Calculated properties

Within rev-vdW-DF2, the transition state for Cl diffusion into Si-terminated NiSi2(111) (2.0 Cl atoms/nm², between its most stable site on the surface and that up to 2.58 Å deep) (remark: the saddle leads to a state with a displaced host atom) is found to have a vertical position of Cl above the clean surface's outermost atoms of -2.22 angstrom, a distance from the chlorine atom to its nearest nickel neighbor of 2.15 angstrom, a distance from the chlorine atom to its nearest silicon neighbor of 2.15 angstrom and a partial charge on Cl from Bader analysis of -0.82 e.
atomic Cl on the Si-terminated C54-TiSi2(111) surface (axes a < b < c, 1.5 Cl atoms/nm², most stable site) was studied in rev-vdW-DF2 (remark: the clean surface is partly reconstructed), where its vertical position of Cl above the clean surface's outermost atoms equals 1.46 angstrom, its distance from the chlorine atom to its nearest silicon neighbor equals 2.27 angstrom, its distance from the chlorine atom to its nearest titanium neighbor equals 2.69 angstrom and its partial charge on Cl from Bader analysis equals -0.70 e.
the Ti5Si3(0001) slab with one Cl atom substituted at the Si site 5.1 Å below its Si/Ti-terminated surface was studied in rev-vdW-DF2, where its vertical position of Cl above the clean surface's outermost atoms equals -5.21 angstrom, its off-center displacement of Cl equals 0.18 angstrom, its distance from the chlorine atom to its nearest titanium neighbor equals 2.50 angstrom, its partial charge on Cl from Bader analysis equals -1.07 e and its maximum host-atom displacement Δr_max equals 0.09 angstrom.
substitutional Cl at a lattice site 4.6 Å below the stepped Ir(211) surface was studied in rev-vdW-DF2, where its vertical position of Cl above the clean surface's outermost atoms equals -4.06 angstrom, its off-center displacement of Cl equals 0.54 angstrom, its distance from the chlorine atom to its nearest iridium neighbor equals 2.35 angstrom, its partial charge on Cl from Bader analysis equals -0.26 e and its maximum host-atom displacement Δr_max equals 0.09 angstrom.
Within rev-vdW-DF2, Cl substituting for one Si atom in the outermost atomic layer of Si-terminated NbSi2(10-12) (Cl relaxes off the site) is found to have a vertical position of Cl above the clean surface's outermost atoms of 0.92 angstrom, an off-center displacement of Cl of 1.72 angstrom, a distance from the chlorine atom to its nearest niobium neighbor of 2.51 angstrom, a partial charge on Cl from Bader analysis of -0.63 e and a maximum host-atom displacement Δr_max of 0.30 angstrom.
Cl in place of one Si atom in the top plane of the Si-terminated Mo3Si(110) surface (Cl relaxes off the site) was studied in rev-vdW-DF2, where its vertical position of Cl above the clean surface's outermost atoms equals 1.25 angstrom, its off-center displacement of Cl equals 1.69 angstrom, its distance from the chlorine atom to its nearest molybdenum neighbor equals 2.50 angstrom, its partial charge on Cl from Bader analysis equals -0.58 e and its maximum host-atom displacement Δr_max equals 0.15 angstrom.
an adatom of chlorine on the (100)-oriented rhodium surface (1.7 Cl atoms/nm², most stable site) was studied in rev-vdW-DF2, where its vertical position of Cl above the clean surface's outermost atoms equals 1.62 angstrom, its distance from the chlorine atom to its nearest rhodium neighbor equals 2.52 angstrom and its partial charge on Cl from Bader analysis equals -0.39 e.
Within rev-vdW-DF2, the Si-terminated TaSi2(10-12) surface with one Si atom at 1.9 Å depth replaced by Cl (Cl relaxes off the site) (remark: a host atom moved far off its site; metastable, as a structure with a displaced host atom lies lower) is found to have a vertical position of Cl above the clean surface's outermost atoms of -0.45 angstrom, an off-center displacement of Cl of 1.47 angstrom, a distance from the chlorine atom to its nearest tantalum neighbor of 2.48 angstrom, a distance from the chlorine atom to its nearest silicon neighbor of 2.83 angstrom, a partial charge on Cl from Bader analysis of -0.72 e and a maximum host-atom displacement Δr_max of 1.32 angstrom.
chlorine replacing one molybdenum atom 1.2 Å beneath the silicon-terminated (10-11) face of hexagonal MoSi2 (Cl relaxes off the site) was studied in rev-vdW-DF2 (remark: metastable, as the impurity lies lower away from the site), where its vertical position of Cl above the clean surface's outermost atoms equals 1.03 angstrom, its off-center displacement of Cl equals 2.39 angstrom, its distance from the chlorine atom to its nearest silicon neighbor equals 2.19 angstrom, its partial charge on Cl from Bader analysis equals -0.70 e and its maximum host-atom displacement Δr_max equals 0.86 angstrom.
one Cl dopant at a first-layer Ru lattice site of the Ru(10-10) slab (Cl relaxes off the site) was studied in rev-vdW-DF2 (remark: metastable, as the impurity lies lower away from the site), where its vertical position of Cl above the clean surface's outermost atoms equals 1.45 angstrom, its off-center displacement of Cl equals 2.13 angstrom, its distance from the chlorine atom to its nearest ruthenium neighbor equals 2.34 angstrom, its partial charge on Cl from Bader analysis equals -0.44 e and its maximum host-atom displacement Δr_max equals 0.12 angstrom.
Within rev-vdW-DF2, Cl in place of one Ti atom 4.5 Å below the Ti(0001) surface (Cl relaxes off the site) (remark: magnetic, but relaxed without spin; a whole plane shifted sideways, so it may depend on the slab's size) is found to have a vertical position of Cl above the clean surface's outermost atoms of -3.96 angstrom, an off-center displacement of Cl of 0.89 angstrom, a distance from the chlorine atom to its nearest titanium neighbor of 2.46 angstrom, a partial charge on Cl from Bader analysis of -1.04 e and a maximum host-atom displacement Δr_max of 0.49 angstrom.
Within rev-vdW-DF2, the transition state for Cl diffusion into Al-terminated RuAl(100) (1.4 Cl atoms/nm², between its most stable site up to 2.15 Å deep and that 2.15 to 4.3 Å deep) (remark: the saddle leads to a state with a displaced host atom) is found to have a vertical position of Cl above the clean surface's outermost atoms of -2.80 angstrom, a distance from the chlorine atom to its nearest ruthenium neighbor of 2.20 angstrom, a distance from the chlorine atom to its nearest aluminum neighbor of 2.20 angstrom and a partial charge on Cl from Bader analysis of -0.83 e.
the Cl_Pd defect 4.5 Å below the Pd(111) surface was studied in rev-vdW-DF2, where its vertical position of Cl above the clean surface's outermost atoms equals -4.76 angstrom, its off-center displacement of Cl equals 0.26 angstrom, its distance from the chlorine atom to its nearest palladium neighbor equals 2.59 angstrom, its partial charge on Cl from Bader analysis equals -0.32 e and its maximum host-atom displacement Δr_max equals 0.05 angstrom.